{"compound": "SnSi13 (tin silicide)", "space_group": "Imm2, No. 44", "system": "As incorporated on the Si sublattice (site 1 of 7), 1 out of 26", "method": "GFN1-xTB (tight binding)", "calculated gap between the highest occupied and lowest unoccupied levels [eV]": 0.000}